| crystal | space group | functional | remark | mixing enthalpy with respect to Pmm2 Al5Sb3Se3 and Pmm2 Ga5Sb3Se3 [meV atom⁻¹] |
|---|---|---|---|---|
| Al2Ga3Sb3Se3 | Pmm2, orthorhombic | HSE06 | doubtful: it includes the strain energy of another functional's geometry | 19.51 |